Calculated properties

| compound | method | remark | q_Hirshfeld(Co) in the product [e] |
|---|---|---|---|
| vapor-phase conversion of Co(CH2CHCH2)(CO)2 into CoH(CH2CHCH2)(NH2)(CO)2 via NH3 oxidative addition | ωB97X-D3(BJ) | a species has a lower, rearranged form | 0.05 |